According to r2SCAN meta-GGA, the barium cobalt arsenide BaCo$_{2}$As$_{2}$ in Fmmm has a density of 6.986 g/cm³, an avg. NN distance r$_{NN}$ of 2.518 Å and an average distance d$_{avg}$ from Co to the 4 nearest atoms of 2.307 Å.
At the r2SCAN meta-GGA level, intermetallic Rh$_{2}$PdAl in P4/mmm shows a density of 10.12 g/cm³, an avg. NN distance r$_{NN}$ of 2.673 Å, a lattice constant a of 3.907 Å, a unit cell dimension c of 3.649 Å and a mean Pd-site bond distance (CN = 8) of 2.673 Å.
According to r2SCAN meta-GGA, InGa5NP4As in R3 has a density of 4.748 g/cm³, an avg. NN distance r$_{NN}$ of 2.213 Å, a lattice constant a of 6.581 Å, a unit cell dimension c of 18.92 Å, an average In nearest-neighbor distance of 2.240 Å and an average Ga nearest-neighbor distance of 2.130 Å.
At the r2SCAN meta-GGA level, ordered HgSn$_{0.5}$Ge$_{0.5}$As$_{2}$ in I$\bar{4}$ shows a density of 6.874 g/cm³, an avg. NN distance r$_{NN}$ of 2.528 Å, a lattice constant a of 6.059 Å, a unit cell dimension c of 11.74 Å and a mean Hg-site bond distance (CN = 4) of 2.655 Å.